HISS run on alpha-Al2O3 (R-3c), vacancy of Al, net spin 1 μB at charge -2 and 0 μB at charge -3 (remark: this method missed its lab check) finished: transition level above valence band (-2/-3) = 2.42 eV, transition level below conduction band (-2/-3) = 7.02 eV
HSE06 run on cubic diamond (C), point defect Y_C (remark: a charge may not be stable; not converged with the cell's size; the host's gap may be too narrow; not checked against measurements) finished: transition level above valence band (+2/+1) = 0.10 eV, transition level below conduction band (+2/+1) = 5.20 eV
HSE06 run on β-Si₃N₄, point defect Re_Si (remark: spin-orbit coupling matters here, and is left out; less sure for a partly filled d or f shell; the host's gap may be too narrow) finished: transition level above valence band (-1/-3) = 4.56 eV, transition level below conduction band (-1/-3) = 1.21 eV, transition level above valence band (-3/-4) = 4.74 eV, transition level below conduction band (-3/-4) = 1.03 eV
r²SCAN run on wurtzite GaN (P63mc), Ca on Ga's site next to a vacancy of N, net spin 0 μB at charge +2 and 1 μB at charge +1 (remark: this method missed its lab check) finished: transition level above valence band (+2/+1) = 0.32 eV, transition level below conduction band (+2/+1) = 2.04 eV
DD-r2SCAN run on diamond cubic Si, (Sn_Si + S_Si) complex, net magnetization 0 μB (q = +2), 1 μB (q = +1) finished: transition level above valence band (+2/+1) = 0.54 eV, transition level below conduction band (+2/+1) = 0.61 eV
G0W0 from r2SCAN + r2SCAN relaxation energies run on quartz (SiO₂) (P3₂21, trigonal), point defect Ptᵢ (remark: a lower state may be missing; spin-orbit coupling matters here, and is left out; less sure for a partly filled d or f shell; an unsure finite-size correction; the host's gap may be too narrow; not converged with the cell's size; not checked against measurements) finished: transition level above valence band (+2/+1) = 2.38 eV
r2SCAN+rVV10 run on substitutional H on the S site in freestanding 2H-MoS₂ monolayer (remark: such values missed their lab check) finished: transition level above valence band (+1/0) = 0.45 eV, transition level below conduction band (+1/0) = 1.31 eV, transition level relative to the vacuum level (+1/0) = -5.71 eV, transition level above valence band (0/-1) = 1.43 eV, transition level below conduction band (0/-1) = 0.34 eV, transition level relative to the vacuum level (0/-1) = -4.73 eV
r2SCAN+rVV10 run on Ag on Pt's site in free-standing monolayer 1T-PtSe2 (remark: depends on the cell's size; such values missed their lab check) finished: transition level above valence band (-1/-2) = 2.11 eV, transition level below conduction band (-1/-2) = -0.53 eV, transition level relative to the vacuum level (-1/-2) = -3.84 eV